Calculations on Cl substituting for O (site 2 of 2) in V3MoO6 (R3) (1 in 24) with r²SCAN (remark: doubtful) yield a lattice constant a of 5.031 angstrom, a c-axis lattice parameter of 14.44 angstrom, a mean dopant-site bond length (CN = 4) of 2.306 angstrom and a relative change in volume per atom of 2.907 %.
With HSE, we obtain for Ba<sub>2</sub>MnAs<sub>2</sub>O<sub>8</sub> (P-1, No. 2) a lattice constant a of 5.386 angstrom, a unit-cell edge length b of 5.934 angstrom and a c-axis lattice parameter of 7.167 angstrom.
Calculations on ordered In<sub>0.25</sub>Al<sub>0.75</sub>As<sub>0.375</sub>Sb<sub>0.625</sub> (R3m, No. 160) with r²SCAN yield a lattice constant a of 4.306 angstrom and a c-axis lattice parameter of 84.57 angstrom.
Calculations on Cu substituting for Fe (site 2 of 5) in Fe7CoB4 (Amm2) (1 in 21) with r²SCAN yield a lattice constant a of 7.188 angstrom, a unit-cell edge length b of 4.211 angstrom, a c-axis lattice parameter of 7.186 angstrom, a mean dopant-site bond length (CN = 15) of 2.508 angstrom and a relative change in volume per atom of -0.095 %.
With r2SCAN+D3(BJ), we obtain for NbW<sub>2</sub>S<sub>5</sub>Te (Cm, No. 8) a lattice constant a of 12.74 angstrom, a unit-cell edge length b of 3.296 angstrom, a c-axis lattice parameter of 9.977 angstrom and an angle β between the conventional lattice vectors a and c of 122.0 °.
Calculations on a Ga substitutional on Sn (site 2 of 2) in SnTaO<sub>3</sub> (C2, No. 5) (1 in 6) with r²SCAN yield a lattice constant a of 5.301 angstrom, a unit-cell edge length b of 9.181 angstrom, a c-axis lattice parameter of 6.988 angstrom, a mean dopant-site bond length (CN = 2) of 2.226 angstrom and a relative change in volume per atom of -1.042 %.
With r²SCAN, we obtain for SrMgAu<sub>2</sub>Ge<sub>2</sub> (C2/m, No. 12) a lattice constant a of 7.700 angstrom, a unit-cell edge length b of 4.447 angstrom and a c-axis lattice parameter of 7.423 angstrom.
With r²SCAN, we obtain for TiV (P4/nmm) a lattice constant a of 3.065 angstrom and a c-axis lattice parameter of 6.496 angstrom.